Relaxed structures from a DFT study of these cases:
- an N vacancy with added 2 H near the interface of Si3N4 on the polar faces of GaN
- an N vacancy near the interface of Si3N4 on the polar faces of GaN

They can include metastable forms and reference structures, such as a clean host or a free molecule. Learned potentials proposed many of the starting structures, and made any amorphous part.

A periodic cell (Ga75H23N145Si50, net moment 1 μB), relaxed in r2SCAN:
293
Lattice="11.4786 0 0 -0.4415 11.4701 0 -0.2932 -0.2245 23.9293" pbc="T T T"
H 7.184 10.322 0.023
N 10.164 1.224 0.429
N 0.036 6.623 0.541
N 9.185 4.399 0.683
N 1.684 0.433 0.83
N 6.987 1.968 0.782
N 3.836 2.715 0.841
N 0.761 3.56 0.834
N 6.128 4.98 0.758
N 3.055 5.78 0.848
N 2.164 8.86 0.824
N 10.535 9.633 0.77
N 4.306 11.096 0.793
N 8.297 7.356 0.916
N 5.258 8.08 0.884
N 7.406 10.408 1.004
Ga 8.732 2.497 1.246
Ga 10.129 7.839 1.34
Ga 9.225 10.971 1.302
Ga 0.397 1.674 1.357
Ga 5.69 3.173 1.411
Ga 10.949 4.872 1.419
Ga 4.747 6.265 1.411
Ga 1.784 7.033 1.363
Ga 0.834 10.184 1.377
Ga 6.529 0.285 1.46
Ga 3.365 0.903 1.459
Ga 2.58 4.093 1.46
Ga 7.843 5.562 1.453
Ga 3.911 9.339 1.491
Ga 6.991 8.616 1.551
N 0.342 1.755 3.328
N 8.778 2.521 3.259
N 10.954 4.845 3.334
N 1.682 7.101 3.343
N 10.091 7.856 3.3
N 0.8 10.134 3.35
N 9.203 10.949 3.28
N 6.52 0.215 3.403
N 3.461 0.964 3.403
N 5.642 3.276 3.365
N 2.558 4.02 3.401
N 7.859 5.562 3.372
N 4.8 6.33 3.38
N 3.897 9.376 3.406
N 6.985 8.624 3.454
Ga 1.665 0.463 3.974
Ga 10.071 1.251 3.97
Ga 6.999 2.015 3.961
Ga 3.887 2.753 4.021
Ga 0.789 3.526 3.988
Ga 9.196 4.283 3.976
Ga 6.088 5.046 4.019
Ga 3.011 5.823 3.984
Ga -0.065 6.617 4.005
Ga 8.334 7.348 4.008
Ga 2.108 8.874 4.012
Ga 10.512 9.659 3.959
Ga 7.44 10.439 3.996
Ga 4.33 11.169 4.047
Ga 5.214 8.096 4.056
N 1.664 0.484 5.943
N 10.061 1.251 5.93
N 6.982 2.015 5.931
N 0.789 3.545 5.943
N 9.192 4.303 5.93
N 10.498 9.668 5.92
N 7.422 10.433 5.948
N 3.882 2.775 5.973
N 6.09 5.061 5.965
N 3.002 5.834 5.952
N -0.084 6.609 5.953
N 8.313 7.365 5.95
N 5.202 8.118 5.992
N 2.111 8.897 5.961
N 4.322 11.18 5.989
Ga 6.535 0.234 6.587
Ga 3.428 0.992 6.59
Ga 0.346 1.764 6.58
Ga 8.739 2.522 6.574
Ga 5.652 3.273 6.59
Ga 2.555 4.054 6.594
Ga 10.955 4.821 6.58
Ga 7.86 5.578 6.563
Ga 4.761 6.328 6.607
Ga 1.688 7.114 6.591
Ga 10.073 7.895 6.58
Ga 6.978 8.647 6.575
Ga 3.872 9.396 6.606
Ga 0.781 10.174 6.587
Ga 9.183 10.941 6.577
N 3.427 1.007 8.543
N 0.34 1.783 8.544
N 8.727 2.539 8.533
N 10.96 4.84 8.541
N 7.846 5.597 8.508
N 1.688 7.134 8.546
N 10.066 7.919 8.53
N 6.959 8.655 8.528
N 9.162 10.953 8.534
N 6.513 0.233 8.553
N 5.641 3.279 8.551
N 2.551 4.064 8.57
N 4.756 6.33 8.569
N 3.861 9.396 8.554
N 0.774 10.185 8.556
Ga 9.178 4.338 9.125
Ga -0.084 6.646 9.139
Ga 8.297 7.382 9.124
Ga 1.665 0.505 9.178
Ga 10.053 1.263 9.161
Ga 6.968 2.013 9.177
Ga 3.873 2.78 9.188
Ga 0.791 3.554 9.202
Ga 6.1 5.058 9.164
Ga 2.981 5.851 9.206
Ga 5.198 8.127 9.158
Ga 2.096 8.916 9.205
Ga 10.482 9.704 9.201
Ga 7.402 10.432 9.171
Ga 4.288 11.182 9.163
N 1.661 0.531 11.114
N 10.034 1.277 11.109
N 9.183 4.382 11.061
N 6.11 5.031 11.135
N -0.077 6.692 11.076
N 8.301 7.4 11.052
N 5.191 8.104 11.119
N 7.372 10.429 11.148
N 4.244 11.146 11.109
N 6.971 2 11.159
N 3.875 2.785 11.171
N 0.795 3.579 11.219
N 2.964 5.868 11.194
N 2.082 8.941 11.192
N 10.441 9.76 11.193
Ga 6.439 0.199 11.713
Ga 8.758 2.598 11.682
Ga 10.944 4.921 11.651
Ga 7.854 5.646 11.736
Ga 4.777 6.304 11.723
Ga 10.05 7.94 11.718
Ga 6.966 8.625 11.714
Ga 3.41 0.979 11.823
Ga 0.319 1.758 11.803
Ga 5.648 3.252 11.753
Ga 2.58 4.067 11.794
Ga 1.638 7.176 11.83
Ga 3.874 9.355 11.768
Ga 0.749 10.252 11.794
Ga 9.08 11.028 11.806
H 0.261 1.566 13.348
H 3.519 1.039 13.396
H 0.747 10.383 13.41
N 8.987 2.941 13.542
N 6.125 0.039 13.567
N 10.835 5.226 13.612
N 4.98 6.169 13.645
N 9.988 7.834 13.628
N 6.977 8.299 13.616
N 8.097 5.763 13.671
H 2.601 5.432 13.797
N 1.409 7.284 13.803
N 9.056 -0.04 13.912
N 5.585 3.162 13.897
N 2.936 4.458 13.871
N 4.002 8.779 13.853
H 6.574 3.416 14.042
H 0.023 4.552 14.013
Si 9.184 4.557 14.1
Si 8.399 7.42 14.167
Si 5.478 7.679 14.242
H 4.265 9.715 14.204
Si -0.225 6.881 14.293
H 0.525 2.627 14.426
Si 4.671 4.7 14.424
H 9.361 10.899 14.407
Si 5.711 1.347 14.648
Si 6.999 11.151 14.617
Si 8.919 1.677 14.683
Si 2.397 8.381 14.748
N 0.614 3.341 15.16
N 7.348 1.362 15.3
Si 1.097 10.332 15.264
N 1.672 0.607 15.421
Si 2.197 3.866 15.378
N 10.831 10.458 15.657
N 10.219 1.733 15.835
N 3.418 2.709 15.794
N 9.263 4.246 15.759
N 4.731 0.445 15.926
N 5.726 7.642 15.943
N 8.497 7.844 15.876
N 6.628 10.161 15.939
N -0.362 6.781 16.039
N 4.755 4.825 16.134
Si 0.016 0.656 16.17
Si 3.085 1.122 16.246
Si 10.673 3.366 16.183
H 9.112 5.017 16.398
N 1.987 5.231 16.439
N 2.864 7.907 16.356
Si 7.079 8.578 16.468
Si 9.827 7.568 16.927
Si 4.572 3.314 16.992
Si 4.46 7.888 17.01
Si 5.327 10.842 16.955
H 6.487 2.066 17.109
N 1.391 10.009 17.068
Si 0.515 5.728 17.181
Si 3.491 5.391 17.26
Si -0.273 10.132 17.331
N -0.363 4.166 17.61
N 4.312 9.55 17.58
N 5.728 2.344 17.735
Si 2.585 9.113 17.74
H 6.854 6.01 17.841
N -0.12 0.269 17.938
N 2.597 1.351 17.875
N 10.341 8.878 17.969
N 9.434 6.396 18.103
N 6.888 0.105 18.199
N 3.515 3.959 18.189
N 4.175 6.639 18.186
N 7.117 8.746 18.177
H 2.099 0.574 18.288
N 0.646 6.714 18.619
H 8.742 2.107 18.688
Si 7.959 5.954 18.809
Si 2.7 2.688 18.934
Si 7.408 10.341 18.909
Si 10.09 3.852 19.048
N 9.68 2.172 19.073
Si 5.924 1.245 19.181
N 8.383 4.386 19.348
Si 10.408 0.654 19.369
Si 10.6 6.48 19.397
N 2.183 8.781 19.438
N 9.02 10.648 19.501
Si 10.142 9.266 19.666
Si 6.539 8.101 19.753
Si 4.332 6.236 19.9
N 5.002 -0.115 19.97
N 1.344 2.99 19.969
Si 1.642 7.214 19.998
N 3.879 2.24 20.077
N 10.962 4.934 20.075
N 5.466 4.853 20.188
N 2.607 5.808 20.303
N 7.53 6.825 20.257
N 9.929 7.739 20.337
N 4.94 7.894 20.335
N 6.676 9.731 20.34
N 6.439 2.433 20.39
N 2.171 0.285 20.503
Si 7.144 4.003 20.455
Si 1.155 4.608 20.629
N 0.003 9.858 20.62
Si 1.749 10.027 20.634
Si 3.801 0.699 20.807
Si 4.928 3.318 20.768
Si 4.812 9.706 20.845
N 11.013 0.914 21.107
Si 1.151 1.561 21.055
H -0.358 10.692 21.107
Si 8.723 7.339 21.488
H 0.198 8.198 21.541
N 0.731 7.329 21.585
N 3.166 9.861 21.723
Si 7.292 10.073 21.94
N 8.387 0.263 22.138
N 7.375 4.281 22.184
N 0.79 4.798 22.328
N 8.231 8.717 22.327
N 4.518 3.614 22.408
N 9.568 5.993 22.361
N 5.559 10.139 22.429
H 7.589 0.8 22.501
N 4.097 0.93 22.476
Si 9.824 1.236 22.492
N 1.685 2.273 22.536
N 10.13 3.011 22.509
H 5.497 6.099 22.55
Si -0.146 6.206 22.667
Si 8.98 4.372 22.844
Si 5.79 4.706 22.943
Si 0.386 3.323 23.046
Si 4.075 10.824 22.985
Si 3.432 2.389 23.056
H 1.934 8.633 23.732
H 10.172 9.391 23.678
H 7.946 7.293 23.836
H 4.999 7.909 23.793

A periodic cell (Ga75H23N145Si50, net moment 1 μB), relaxed in r2SCAN:
293
Lattice="11.4786 0 0 -0.4415 11.4701 0 -0.2932 -0.2245 23.9293" pbc="T T T"
H 7.185 10.325 0.022
N 10.162 1.224 0.429
N 0.035 6.623 0.539
N 9.183 4.399 0.681
N 1.683 0.433 0.829
N 6.985 1.969 0.78
N 3.834 2.714 0.838
N 0.759 3.56 0.833
N 6.125 4.98 0.754
N 3.053 5.781 0.846
N 2.162 8.861 0.824
N 10.533 9.634 0.77
N 4.304 11.096 0.791
N 8.296 7.357 0.914
N 5.256 8.081 0.882
N 7.405 10.409 1.004
Ga 8.731 2.497 1.246
Ga 10.127 7.84 1.339
Ga 9.223 10.972 1.302
Ga 0.395 1.674 1.357
Ga 5.689 3.174 1.409
Ga 10.947 4.873 1.417
Ga 7.841 5.562 1.45
Ga 4.745 6.266 1.408
Ga 1.782 7.034 1.362
Ga 0.833 10.185 1.377
Ga 6.527 0.286 1.459
Ga 3.364 0.903 1.457
Ga 2.578 4.094 1.458
Ga 6.989 8.618 1.55
Ga 3.91 9.34 1.49
N 0.341 1.757 3.327
N 8.778 2.523 3.258
N 10.953 4.847 3.333
N 1.681 7.104 3.343
N 10.09 7.858 3.3
N 9.202 10.952 3.28
N 6.519 0.217 3.402
N 3.459 0.966 3.401
N 5.641 3.278 3.362
N 2.557 4.022 3.398
N 7.859 5.564 3.369
N 4.8 6.332 3.378
N 3.896 9.378 3.406
N 0.799 10.136 3.351
N 6.984 8.626 3.452
Ga 1.665 0.466 3.974
Ga 10.07 1.254 3.97
Ga 6.998 2.018 3.96
Ga 3.887 2.755 4.018
Ga 0.789 3.529 3.985
Ga 9.195 4.285 3.975
Ga 6.088 5.048 4.017
Ga 3.011 5.825 3.982
Ga -0.065 6.618 4.005
Ga 8.333 7.35 4.006
Ga 2.107 8.877 4.011
Ga 10.511 9.661 3.958
Ga 7.439 10.441 3.995
Ga 4.329 11.173 4.047
Ga 5.214 8.098 4.054
N 1.664 0.49 5.944
N 10.062 1.256 5.931
N 6.982 2.019 5.93
N 0.79 3.549 5.94
N 9.193 4.307 5.929
N 8.313 7.368 5.949
N 10.498 9.672 5.92
N 7.422 10.437 5.947
N 3.883 2.779 5.968
N 6.092 5.064 5.963
N 3.002 5.838 5.951
N -0.084 6.612 5.955
N 5.203 8.123 5.991
N 2.11 8.902 5.962
N 4.321 11.185 5.989
Ga 6.535 0.239 6.585
Ga 3.428 1 6.592
Ga 0.347 1.77 6.583
Ga 8.738 2.526 6.574
Ga 5.65 3.277 6.591
Ga 2.555 4.056 6.591
Ga 10.957 4.822 6.581
Ga 7.86 5.581 6.563
Ga 4.763 6.332 6.604
Ga 1.689 7.117 6.589
Ga 10.073 7.899 6.577
Ga 6.979 8.651 6.573
Ga 3.872 9.402 6.604
Ga 0.781 10.18 6.585
Ga 9.183 10.946 6.576
N 3.427 1.018 8.544
N 0.342 1.793 8.548
N 8.727 2.545 8.533
N 10.964 4.84 8.543
N 7.848 5.601 8.509
N 1.69 7.139 8.549
N 10.066 7.925 8.53
N 6.961 8.661 8.527
N 9.163 10.96 8.533
N 6.514 0.239 8.551
N 5.639 3.284 8.551
N 2.553 4.067 8.559
N 4.762 6.335 8.564
N 3.862 9.403 8.554
N 0.773 10.194 8.558
Ga 9.179 4.342 9.124
Ga -0.087 6.646 9.127
Ga 8.296 7.387 9.122
Ga 1.668 0.516 9.18
Ga 10.055 1.27 9.16
Ga 6.965 2.02 9.178
Ga 3.87 2.793 9.207
Ga 0.804 3.561 9.219
Ga 6.101 5.06 9.167
Ga 2.989 5.845 9.196
Ga 5.199 8.131 9.154
Ga 2.097 8.927 9.194
Ga 10.481 9.712 9.197
Ga 7.402 10.439 9.169
Ga 4.289 11.194 9.16
N 1.664 0.541 11.12
N 10.036 1.285 11.107
N 9.185 4.387 11.063
N 6.112 5.035 11.136
N -0.079 6.692 11.075
N 8.305 7.406 11.054
N 5.194 8.113 11.115
N 7.372 10.435 11.146
N 4.242 11.159 11.104
N 6.97 2.006 11.158
N 3.867 2.807 11.176
N 0.81 3.59 11.23
N 2.974 5.87 11.169
N 2.08 8.953 11.202
N 10.44 9.768 11.194
Ga 10.95 4.913 11.646
Ga 6.438 0.208 11.712
Ga 8.755 2.601 11.679
Ga 7.853 5.649 11.734
Ga 4.776 6.31 11.722
Ga 1.66 7.164 11.728
Ga 10.053 7.947 11.706
Ga 6.967 8.632 11.711
Ga 3.415 1.005 11.826
Ga 0.321 1.773 11.805
Ga 5.642 3.254 11.769
Ga 3.884 9.37 11.756
Ga 0.744 10.271 11.787
Ga 9.076 11.04 11.805
Ga 2.584 4.095 11.914
H 0.25 1.551 13.345
H 3.538 1.036 13.4
H 0.722 10.366 13.417
N 8.991 2.941 13.539
N 6.112 0.034 13.564
N 10.848 5.215 13.618
N 4.978 6.169 13.632
N 10.018 7.842 13.628
N 6.988 8.299 13.614
N 8.121 5.777 13.666
N 2.924 4.385 13.826
N 1.473 7.193 13.835
N 9.046 -0.036 13.91
N 5.577 3.155 13.887
N 4.026 8.794 13.856
H 0.029 4.531 14.025
H 1.976 6.293 14.007
H 6.553 3.426 14.072
Si 9.18 4.551 14.102
Si 8.409 7.429 14.166
Si 5.494 7.659 14.241
H 4.315 9.735 14.18
Si -0.274 6.84 14.319
H 0.509 2.612 14.423
Si 4.564 4.69 14.372
H 9.348 10.903 14.406
Si 5.688 1.357 14.635
Si 6.986 11.16 14.615
Si 8.909 1.679 14.684
Si 2.46 8.444 14.777
N 0.61 3.326 15.153
N 7.334 1.367 15.29
Si 2.212 3.864 15.293
Si 1.068 10.328 15.256
N 1.666 0.591 15.418
N 10.815 10.45 15.66
N 10.208 1.725 15.839
N 3.405 2.689 15.816
N 9.266 4.241 15.758
N 4.724 0.43 15.924
N 5.736 7.637 15.944
N 8.506 7.854 15.872
N 6.627 10.163 15.935
N -0.369 6.772 16.047
N 4.713 4.821 16.098
Si 0.008 0.652 16.171
Si 10.679 3.356 16.179
Si 3.078 1.11 16.254
H 9.108 5.005 16.404
N 1.97 5.226 16.407
N 2.879 7.911 16.352
Si 7.082 8.583 16.465
Si 9.822 7.567 16.937
Si 4.555 3.315 16.976
Si 4.473 7.878 17.017
N 1.384 9.984 17.049
Si 5.324 10.842 16.952
H 6.475 2.07 17.101
Si 3.47 5.381 17.232
Si 0.518 5.704 17.184
Si -0.276 10.125 17.333
N -0.368 4.155 17.611
N 4.316 9.543 17.584
N 5.717 2.347 17.728
Si 2.59 9.114 17.744
H 6.849 6.005 17.841
N -0.121 0.261 17.938
N 2.585 1.329 17.883
N 10.341 8.872 17.975
N 9.428 6.39 18.103
N 6.884 0.105 18.197
N 3.502 3.961 18.184
N 4.16 6.626 18.174
N 7.12 8.746 18.174
H 2.085 0.562 18.308
N 0.644 6.705 18.614
H 8.742 2.097 18.679
Si 7.954 5.947 18.81
Si 2.695 2.684 18.923
Si 7.403 10.342 18.908
Si 10.086 3.844 19.049
N 9.676 2.164 19.073
Si 5.912 1.249 19.172
N 8.38 4.38 19.347
Si 10.405 0.649 19.372
Si 10.598 6.473 19.395
N 2.175 8.78 19.435
N 9.017 10.643 19.502
Si 6.537 8.098 19.749
Si 10.138 9.261 19.672
Si 4.326 6.226 19.887
N 4.996 -0.12 19.965
N 1.343 2.984 19.969
Si 1.639 7.208 19.995
N 3.879 2.235 20.066
N 10.959 4.927 20.074
N 5.463 4.849 20.183
N 2.603 5.804 20.303
N 7.527 6.822 20.255
N 9.926 7.733 20.336
N 4.936 7.888 20.322
N 6.671 9.727 20.337
N 6.434 2.428 20.387
N 2.167 0.28 20.508
Si 7.14 3.995 20.453
Si 1.154 4.603 20.628
N -0.001 9.855 20.625
Si 1.746 10.024 20.638
Si 3.798 0.697 20.802
Si 4.923 3.316 20.762
Si 4.808 9.702 20.84
N 11.01 0.91 21.108
Si 1.149 1.559 21.056
H -0.361 10.69 21.11
Si 8.72 7.335 21.486
H 0.195 8.194 21.539
N 0.728 7.325 21.581
N 3.163 9.854 21.723
Si 7.288 10.069 21.937
N 8.384 0.259 22.137
N 7.372 4.277 22.181
N 0.787 4.795 22.327
N 8.229 8.714 22.324
N 4.513 3.612 22.402
N 9.565 5.989 22.36
N 5.556 10.134 22.425
H 7.586 0.797 22.497
N 4.095 0.927 22.471
Si 9.821 1.233 22.492
N 1.683 2.271 22.536
N 10.127 3.008 22.507
H 5.495 6.098 22.544
Si -0.148 6.203 22.665
Si 8.977 4.368 22.842
Si 5.786 4.704 22.938
Si 0.383 3.321 23.045
Si 4.073 10.821 22.982
Si 3.43 2.386 23.053
H 1.932 8.634 23.732
H 10.171 9.393 23.678
H 7.945 7.295 23.834
H 4.997 7.912 23.792

A periodic cell (Ga75H23N145Si50, net moment 1 μB), relaxed in r2SCAN:
293
Lattice="11.4786 0 0 -0.4415 11.4701 0 -0.2932 -0.2245 23.9293" pbc="T T T"
H 7.188 10.325 0.021
N 10.163 1.224 0.43
N 0.037 6.625 0.536
N 9.184 4.401 0.68
N 1.683 0.433 0.826
N 6.986 1.969 0.779
N 3.836 2.714 0.838
N 0.76 3.561 0.832
N 6.127 4.98 0.755
N 3.055 5.78 0.844
N 2.163 8.861 0.823
N 10.534 9.634 0.771
N 4.305 11.094 0.789
N 8.297 7.356 0.914
N 5.257 8.08 0.882
N 7.406 10.408 1.003
Ga 8.729 2.499 1.249
Ga 10.129 7.84 1.34
Ga 9.224 10.971 1.306
Ga 0.397 1.675 1.359
Ga 5.69 3.174 1.411
Ga 10.948 4.874 1.418
Ga 4.746 6.265 1.409
Ga 1.784 7.033 1.363
Ga 0.834 10.185 1.379
Ga 6.528 0.286 1.46
Ga 3.364 0.902 1.458
Ga 2.58 4.094 1.459
Ga 7.843 5.563 1.452
Ga 3.911 9.338 1.491
Ga 6.99 8.617 1.551
N 0.341 1.756 3.327
N 8.777 2.522 3.26
N 10.954 4.846 3.332
N 1.682 7.102 3.341
N 10.09 7.857 3.299
N 9.202 10.95 3.282
N 6.519 0.216 3.402
N 3.459 0.964 3.401
N 5.641 3.277 3.364
N 2.558 4.02 3.398
N 7.859 5.563 3.37
N 4.8 6.33 3.377
N 3.896 9.376 3.405
N 0.8 10.135 3.35
N 6.984 8.625 3.452
Ga 1.665 0.464 3.977
Ga 10.07 1.253 3.972
Ga 6.998 2.016 3.963
Ga 3.887 2.754 4.02
Ga 0.789 3.528 3.988
Ga 9.195 4.284 3.978
Ga 6.087 5.047 4.019
Ga 3.011 5.823 3.984
Ga -0.065 6.617 4.006
Ga 8.334 7.349 4.008
Ga 2.107 8.875 4.011
Ga 10.511 9.659 3.961
Ga 7.439 10.439 3.998
Ga 4.329 11.17 4.048
Ga 5.213 8.096 4.056
N 1.664 0.486 5.946
N 10.061 1.253 5.932
N 6.981 2.016 5.931
N 0.789 3.547 5.941
N 9.193 4.305 5.931
N 3.001 5.835 5.949
N 8.313 7.366 5.949
N 10.498 9.669 5.921
N 7.422 10.434 5.949
N 3.881 2.777 5.969
N 6.09 5.061 5.963
N -0.084 6.609 5.952
N 5.202 8.119 5.991
N 2.11 8.898 5.96
N 4.321 11.181 5.989
Ga 6.534 0.236 6.588
Ga 3.429 0.996 6.592
Ga 0.347 1.769 6.583
Ga 8.738 2.524 6.576
Ga 5.65 3.275 6.591
Ga 2.555 4.055 6.595
Ga 10.957 4.821 6.584
Ga 7.859 5.579 6.564
Ga 4.76 6.328 6.608
Ga 1.689 7.114 6.591
Ga 10.073 7.894 6.58
Ga 6.977 8.647 6.575
Ga 3.871 9.397 6.606
Ga 0.782 10.174 6.586
Ga 9.182 10.942 6.578
N 3.428 1.012 8.545
N 0.341 1.79 8.549
N 8.726 2.541 8.534
N 5.638 3.279 8.55
N 10.964 4.84 8.544
N 7.846 5.597 8.507
N 1.689 7.134 8.543
N 10.065 7.919 8.531
N 6.958 8.656 8.527
N 9.162 10.955 8.537
N 6.512 0.234 8.553
N 2.552 4.066 8.562
N 4.756 6.33 8.566
N 3.86 9.397 8.554
N 0.774 10.184 8.557
Ga 9.179 4.342 9.124
Ga -0.081 6.647 9.141
Ga 8.295 7.383 9.124
Ga 1.666 0.506 9.168
Ga 10.054 1.267 9.158
Ga 6.964 2.015 9.177
Ga 3.869 2.791 9.204
Ga 0.803 3.563 9.218
Ga 6.097 5.057 9.166
Ga 2.98 5.848 9.213
Ga 5.196 8.125 9.158
Ga 2.097 8.912 9.206
Ga 10.482 9.704 9.197
Ga 7.399 10.432 9.17
Ga 4.287 11.184 9.162
N 1.658 0.528 11.109
N 10.037 1.281 11.112
N 9.182 4.385 11.06
N 6.107 5.028 11.132
N -0.075 6.695 11.077
N 8.299 7.402 11.051
N 5.19 8.105 11.116
N 7.368 10.429 11.149
N 4.241 11.149 11.109
N 6.972 2 11.158
N 3.866 2.799 11.173
N 0.807 3.59 11.23
N 2.963 5.872 11.177
N 2.08 8.938 11.197
N 10.443 9.761 11.197
Ga 10.948 4.923 11.647
Ga 6.435 0.202 11.714
Ga 8.755 2.603 11.675
Ga 7.846 5.646 11.733
Ga 4.763 6.3 11.722
Ga 10.049 7.936 11.716
Ga 6.961 8.623 11.714
Ga 3.411 0.998 11.799
Ga 0.326 1.773 11.771
Ga 5.641 3.248 11.762
Ga 1.65 7.156 11.844
Ga 3.874 9.353 11.765
Ga 0.753 10.247 11.773
Ga 9.077 11.03 11.793
Ga 2.584 4.103 11.918
H 0.298 1.556 13.334
H 3.469 1.008 13.385
H 0.753 10.428 13.433
N 9.002 2.943 13.536
N 6.107 0.043 13.57
N 10.832 5.237 13.61
N 4.981 6.146 13.629
N 9.978 7.848 13.628
N 6.967 8.294 13.617
N 8.1 5.766 13.664
N 2.961 4.281 13.811
N 1.373 7.328 13.787
N 9.04 -0.033 13.907
N 5.596 3.142 13.894
N 3.995 8.76 13.854
H 0.042 4.585 14.004
H 6.572 3.417 14.071
Si 9.188 4.564 14.093
Si 8.393 7.42 14.162
Si 5.473 7.644 14.234
H 4.261 9.69 14.214
Si -0.231 6.892 14.285
H 0.446 2.694 14.367
Si 4.565 4.669 14.361
H 9.338 10.896 14.389
H 1.7 1.078 14.482
Si 5.71 1.368 14.641
Si 6.983 11.149 14.614
Si 8.896 1.683 14.67
Si 2.401 8.344 14.734
N 0.609 3.327 15.157
Si 1.085 10.273 15.22
N 7.34 1.361 15.302
Si 2.216 3.88 15.281
N 1.71 0.608 15.388
N 10.845 10.467 15.674
N 10.185 1.742 15.841
N 3.395 2.674 15.842
N 9.259 4.251 15.753
N 4.75 0.421 15.946
N 5.722 7.633 15.94
N 8.499 7.845 15.874
N 6.637 10.156 15.939
N -0.363 6.785 16.033
N 4.707 4.813 16.092
Si -0.092 0.643 16.232
Si 10.674 3.38 16.175
Si 3.158 1.101 16.325
H 9.106 5.023 16.39
N 1.973 5.218 16.411
N 2.851 7.925 16.36
Si 7.076 8.568 16.462
Si 9.832 7.568 16.922
Si 4.562 3.32 16.981
Si 4.456 7.872 17.007
N 1.443 10.101 17.036
Si 5.348 10.827 16.964
H 6.478 2.069 17.102
Si 3.468 5.378 17.229
Si 0.52 5.722 17.164
Si -0.225 10.131 17.347
N -0.37 4.163 17.609
N 4.329 9.538 17.585
N 5.721 2.346 17.732
Si 2.602 9.135 17.721
H 6.852 6.01 17.837
N -0.128 0.266 17.95
N 2.577 1.317 17.905
N 10.384 8.876 17.968
N 9.432 6.402 18.1
N 6.898 0.104 18.201
N 3.508 3.962 18.19
N 4.161 6.622 18.169
N 7.123 8.744 18.173
H 2.156 0.535 18.382
N 0.647 6.704 18.609
H 8.745 2.101 18.669
Si 7.958 5.954 18.804
Si 2.696 2.694 18.932
Si 7.41 10.335 18.908
Si 10.086 3.85 19.046
N 9.675 2.167 19.073
Si 5.926 1.248 19.175
N 8.381 4.385 19.341
Si 10.394 0.655 19.401
Si 10.602 6.476 19.389
N 2.164 8.794 19.409
N 9.024 10.64 19.498
Si 6.537 8.097 19.747
Si 10.147 9.261 19.665
Si 4.326 6.226 19.882
N 4.999 -0.114 19.96
N 1.339 2.988 19.967
Si 1.641 7.214 19.98
N 3.874 2.239 20.075
N 10.958 4.931 20.072
N 5.465 4.85 20.181
N 2.604 5.81 20.299
N 7.529 6.823 20.254
N 9.928 7.737 20.329
N 4.935 7.89 20.317
N 6.675 9.726 20.337
N 6.438 2.431 20.387
N 2.169 0.283 20.506
Si 7.142 4.003 20.45
Si 1.152 4.611 20.626
N 0.003 9.86 20.618
Si 1.749 10.026 20.632
Si 3.802 0.699 20.804
Si 4.926 3.317 20.763
Si 4.811 9.702 20.836
N 11.012 0.913 21.112
Si 1.152 1.564 21.058
H -0.359 10.686 21.115
Si 8.723 7.337 21.484
H 0.194 8.195 21.53
N 0.73 7.329 21.571
N 3.166 9.856 21.713
Si 7.291 10.07 21.938
N 8.385 0.262 22.133
N 7.375 4.281 22.179
N 0.789 4.798 22.325
N 8.233 8.717 22.321
N 4.518 3.612 22.404
N 9.568 5.993 22.356
N 5.557 10.135 22.422
H 7.584 0.803 22.482
N 4.097 0.926 22.472
Si 9.82 1.236 22.504
N 1.686 2.274 22.536
N 10.13 3.01 22.507
H 5.496 6.097 22.544
Si -0.145 6.208 22.663
Si 8.979 4.372 22.842
Si 5.79 4.705 22.94
Si 0.385 3.325 23.046
Si 4.075 10.82 22.982
Si 3.434 2.387 23.055
H 1.932 8.634 23.731
H 10.172 9.394 23.679
H 7.946 7.292 23.834
H 4.998 7.909 23.791
